compound	symmetry	system	method	remark	result
amorphous InGaZnO4	-	In atom (neighbours O at 2.04, 2.11 and 2.12 Å; H at 1.71 Å; nearest metal In at 3.23 Å; 1.71 Å from the defect) at an O vacancy holding one H (charge -1; as H on metal; the missing O was bonded to 3 In and 1 Zn; nearest metals Zn at 1.6 Å, In at 1.9 Å, In at 2.4 Å, In at 2.4 Å and Ga at 3.5 Å)	HSE06 ΔSCF on r2SCAN geometries	not checked against measurements; a learned potential made the glass; metals trap two of the electrons, and in HSE06 such forms are almost never as stable as charge +1; without the cell's charged background, about 0.2 eV higher per unit of positive charge	In 3d core-level binding energy shift relative to the In average in the defect-free film 0.12 eV
a-HfO2 with an OH site density of 6.7 sites/nm²	-	reaction [C4H10O3P]* + Ru(tmm)(CO)3 → [C4H10O3P]Ru(tmm)(CO)2* + CO (Ru(tmm)(CO)3 = tricarbonyl(trimethylenemethane)ruthenium) at a full inhibitor layer of butylphosphonic acid (bound by BuPO3H2 + OH* → PC4H10O3* + H2O; 3.3 per nm²), less one molecule per cell,, 1.19 nm² supercell, gas pressure 10 Pa	transition-state theory on rev-vdW-DF2//r2SCAN+rVV10	not checked against measurements; one patch of a glass that a learned potential made; the separated products may be too high; with estimated vibrations	Ea for desorption of the gaseous product (Arrhenius, 250 °C) 0.09 eV; common logarithm of k_des in s⁻¹ for the volatile product at 250 °C 13.0
the reaction Ni(CH3CH(CH3)NC(CH3)NC(CH3)CH3)* → Ni* + CH3CH(CH3)NC(CH3)NC(CH3)CH3* on Ni-terminated δ-Ni2Si(100) (axes b < a < c)	-	-	rev-vdW-DF2	this method missed its lab check	Ea from the adsorbed reactant 0.27 eV
gas-phase dissociative electron attachment e⁻ + InMeEt → InEt + CH3⁻	-	-	r2SCAN-D4//ωB97X-D3(BJ)	not checked against measurements	Eth (thermochemical, 0 K) 1.27 eV
hcp Ru(0001) / C40 NbSi2(0001) junction	-	listed bottom to top, 3:1 surface-cell match, strain ≤ 1.2%, close-packed rows parallel	DFT (r2SCAN)	this method missed its lab check; an idealized interface; a lower structure may exist	Wad of the Ru/NbSi2 interface with Ru below 5.06 J/m2
SiCl4 adsorbed on bare rutile SnO2(110)	-	coverage 0.78 per nm², intact	RPA+rSE@PBEsol//r2SCAN+rVV10	not checked against measurements; depends on the slab's thickness; at best metastable, as a reacted form is lower in r2SCAN+rVV10	adsorption energy, defined as E(adsorbate/surface) − E(surface) − E(free adsorbate) -0.80 eV
gas-phase dissociation Mo(O)Et⁺ (rearranged) → MoO + C2H5⁺	-	-	ωB97M-V//ωB97X-D3(BJ)	not checked against measurements; a ground state's spin is unsure	dissociation energy at 0 K 3.66 eV
Mo segregated to the Σ7 (21-30)[0001] symmetric tilt GB in hexagonal close-packed Ru	-	on Ru sites, solute coverage 3.28 atoms/nm²	PBEsol + Landauer transport	the same calculation in r2SCAN missed its lab check on pure metals' clean boundaries; may not be converged	segregation-induced change in GB specific resistance 0.097 fΩ m²; RA product 0.677 fΩ m²; average electron reflection coefficient 49.7 %; ballistic Landauer conductance per unit area 0.7338 ×10¹⁵ S/m²
β-Si3N4(0001) functionalized with Si-H (6.0 nm⁻²) and NH (6.0 nm⁻²)	-	reaction Si-H* + aniline → Si-NHPh* + H2, 1.50 nm² of surface per supercell	rev-vdW-DF2//r2SCAN+rVV10	r2SCAN+rVV10 missed its lab check on barriers	activation barrier relative to the adsorbed state 2.28 eV; ETS − E(separated reactants) 1.68 eV
pair of neutral V and Ga atoms in vacuum	-	head-on approach along the lowest potential curve found, at the stated c.m. energy	scalar-relativistic PBE0	not checked against measurements	classical turning point at 1000 eV 0.527 Å; classical turning point at 3000 eV 0.3695 Å
I atom loss from gaseous BHI to form BH	-	-	r2SCAN-D4//ωB97X-D3(BJ)	not checked against measurements	0 K bond dissociation energy 3.37 eV
bare Ru(0001) versus amorphous SiO2 with 4.1 OH per nm²	-	initial uptake of tris(dimethylamino)silane after the inhibitor (dimethylamino)trimethylsilane (100 Pa; a full layer wherever it stays), precursor at 10 Pa	transition-state theory on rev-vdW-DF2//r2SCAN+rVV10 (no better than guessing on published processes)	this method missed its lab check on sticking probabilities; first steps on ideal surfaces, not a film's selectivity; one patch of a glass that a learned potential made; the slab has a lower form; this approach missed its lab check on selectivity; uptake on Ru(0001) is rough; uptake on SiO2 is rough	log10 uptake rate on Ru(0001) minus log10 uptake rate on SiO2 at 150 °C 17.8; log10 uptake rate on Ru(0001) minus log10 uptake rate on SiO2 at 250 °C 14.6
Ge(111) whose top-layer Ge atoms each carry one Cl	-	etch step (*Ge)3GeCl + Cl(g) → (*Ge)2GeCl2 + *Ge• (Cl• breaking the Ge-Ge back bond), periodic surface cell, 1.25 nm² in area	RPBE//r2SCAN+rVV10	r2SCAN+rVV10 missed its lab check on barriers; a barrierless path may exist; a lower path may exist; its electronic state is in doubt; semilocal DFT tends to lower or remove radicals' barriers; the saddle may be that of another motion; without the halogen atom's spin-orbit coupling	transition-state energy vs. reactants at infinite separation -0.10 eV
reaction Rh(acac)(CO)* → Rh(CO)* + acac* on Al/Rh-terminated RhAl(110)	-	acac: acetylacetonate	rev-vdW-DF2	this method puts whole depositions too far uphill	reaction energy at infinite separation of the adsorbed species 0.28 eV
pseudomorphic Nb on bare cubic TaN(100)	-	-	RPBE	the same calculation in r2SCAN+rVV10 missed its lab check on wetting; includes a change of the substrate itself; a soft, vacancy-free slab, unlike the real crystal; the slab's layers can slide, which moves energies by 0.2 eV	energy per atom to add ML 3, referenced to strain-free bulk metal 0.05 eV
gas-phase dissociative electron attachment e⁻ + TiCpCl3 → TiCpCl2⁻ + Cl	-	-	ωB97M-V//ωB97X-D3(BJ)	not checked against measurements	Eth (thermochemical, 0 K) 1.84 eV
a-HfO2-coated a-InGaZnO4	-	O atom (bonded to 1 Ga at 1.92 Å, 1 Zn at 1.97 Å and 1 In at 2.07 Å; 6.4 Å into the amorphous InGaZnO4 from the interface) in a stack	r2SCAN ΔSCF on HSE06 geometries	atoms' shifts narrowly missed their lab check; one small model of the interface	ΔBE(O 1s) vs. the amorphous InGaZnO4 interior mean -0.45 eV
antipolar orthorhombic (Pbca) Hf0.5Zr0.5O2 doped with 12.5 cat.% La, charge-compensated by oxygen vacancies on 3.12% of the O sites	-	σ = 0, single SQS configuration, Hf14Zr14La4O62	HSE06 on r2SCAN+rVV10 geometries	not checked against measurements	computed electronic band gap (counting any defect levels) 5.35 eV
amorphous indium gallium zinc oxide with an atomic ratio of In:Ga:Zn = 1:3:2	-	O atom (neighbours Ga at 1.82 Å (which has 4 O), Zn at 1.89 Å (4 O), In at 2.10 Å (5 O); 2.66 Å from the defect) at interstitial H (charge -1; as H on metal; nearest metals Zn at 1.8 Å, In at 1.9 Å, Ga at 2.7 Å, In at 3.2 Å and Ga at 3.2 Å)	r2SCAN ΔSCF	not checked against measurements; a learned potential made the glass; usually not the lowest form at this charge; without the cell's charged background, about 0.2 eV higher per unit of positive charge	O 1s core-level binding energy shift relative to the O average in the defect-free film -0.76 eV
bare W(110)	-	inhibitor layer of butanethiol (bound by BuSH → C4H9* + S* + ½ H2), 1.48 nm² cell	rev-vdW-DF2//r2SCAN+rVV10	r2SCAN+rVV10 missed its lab check on layers' densities and losses; the first product reacted further; this form may be reached only by further steps	incremental reaction energy per molecule from 0 to 0.7 molecules per nm² -4.04 eV; incremental reaction energy per molecule from 0.7 to 1.3 molecules per nm² -4.24 eV; incremental reaction energy per molecule from 1.3 to 2 molecules per nm² -4.18 eV; incremental reaction energy per molecule from 2 to 2.7 molecules per nm² -3.53 eV
alpha-quartz SiO2	P3221	nearest-neighbor V_O–Hf_Si pair, charge -1, spin 1/2, about C1 symmetry, nucleus: Si with 4 O at 1.58 to 1.63 Å, 3.23 Å from the atom with the most spin	r2SCAN on HSE06 geometries	a lower, rearranged state exists	net unpaired spin inside the atomic Voronoi polyhedron 0.009 electrons
amorphous indium gallium zinc oxide with an atomic ratio of In:Ga:Zn = 1:3:6	-	Zn atom (bonded to 5 O at 1.87 to 2.23 Å), quenched, defect-free, sample ID 1	r2SCAN with semicore states	such values missed their lab check; a learned potential made the glass	C_Q (e²qQ/h) of ⁶⁷Zn -23.5 MHz
bare, unpassivated (0001) surface of the α polymorph of Al2O3	-	surface Al atom (bonded to 5 O; 0.7 Å below the adsorbate-free surface's top heavy atom) beside intact adsorbed MgCp2, adsorbate coverage of 0.73 per nm²	r2SCAN ΔSCF on r2SCAN+rVV10 geometries	its lab check passed, but had no case like this; partly dissociated, with a bond stretched by over 18%; its calibration, in a metal, may not carry over	Al 2p3/2 binding energy (referenced to the vacuum level of the adsorbate-free surface, calibrated to one measured line) 78.52 eV
interstitial O in amorphous In-Ga-O with an In/Ga atomic ratio of 1/2	-	relative to (1/2)O2 with EF at the CB minimum, site whose relaxed q = 0 state is a peroxy group, bonds in Å: first O to Ga 1.95 and In 2.18, second O to In 2.14 and 2.15	DFT (r2SCAN)	a learned potential made the glass; not checked against measurements, and a related check on crystals missed; one site in one model; includes a lasting rearrangement of the glass	E_f (q = -2) -1.18 eV